Simulation summary

| crystal | symmetry | case | functional | theoretical energy band gap [eV] |
|---|---|---|---|---|
| Nb$_{3}$Ir$_{4}$Zn | P4/mmm, No. 123 | (110) surface, 10.1 Å slab | DFT (PBEsol) | 0.00 |
| Ti$_{2}$Ag$_{3}$Al$_{3}$ | Pmmm, No. 47 | - | r2SCAN meta-GGA | 0.00 |